Computed values

| Formula | Space group | Method | Result |
|---|---|---|---|
| Y3Os4Ge13 | Pm-3n | DFT (r2SCAN) | formation energy from the elements -0.33 eV per atom |
| Mo2FeNi | P4/mmm | DFT (r2SCAN) | ρλ product along the least favorable axis 8.64 ×10⁻¹⁶ Ω m²; current spin polarization -11 % |
| C21H14N2O | P21 | r2SCAN with spin–orbit coupling | bandgap (r2SCAN, SOC included) 2.57 eV |
| Y2Ni2B2CN | P4mm | DFT (r2SCAN) | stiffness matrix element C11 293 GPa; stiffness matrix element C12 128 GPa; stiffness matrix element C13 115 GPa; stiffness matrix element C33 305 GPa; stiffness matrix element C44 98.6 GPa; stiffness matrix element C66 139 GPa |